First-principles data

According to r2SCAN, Co3NiAs12 (R-3, rhombohedral) has a bulk modulus of 118 GPa. At the r2SCAN level, ordered Ge0.25Si0.75C (I-42m, tetragonal) shows a bulk modulus of 218 GPa. At the PBEsol level, HfZn (Cmcm, orthorhombic) shows a bulk modulus of 123 GPa. According to r2SCAN, Sr6Cr2Ge3MoO18 (P-3m1) has a bulk modulus of 181 GPa. According to r2SCAN, Sc3Hf4N8 (R-3m) has a bulk modulus of 216 GPa. According to r2SCAN, TiNiPd2 (Cmcm) has a bulk modulus of 201 GPa. At the r2SCAN level, kagome Fe3Sn2 shows a bulk modulus of 81 GPa. At the r2SCAN level, Ba3O2(O2) (P63/mmc) shows a bulk modulus of 52 GPa. According to r²SCAN+U, TaMoO5 (C2/c, monoclinic) has a bulk modulus of 206 GPa. At the r2SCAN level, NiPt2P6 (Pbca, orthorhombic) shows a bulk modulus of 175 GPa. According to r2SCAN, Sc2TiWN5H (P1) has a bulk modulus of 206 GPa. At the r2SCAN level, Pb12Ti11TcO36 (P4mm, tetragonal) shows a bulk modulus of 80 GPa. According to r²SCAN+rVV10, La3GaSe6 (Cmc2_1, orthorhombic) has a bulk modulus of 53 GPa. At the r2SCAN level, Ca3Ta2O8 (I41/a) shows a bulk modulus of 130 GPa. According to LDA, ZrNi4As2 (P4_2/mnm, tetragonal) has a bulk modulus of 209 GPa. At the r2SCAN level, Nb3GaSi5 (Cmcm, orthorhombic) shows a bulk modulus of 163 GPa.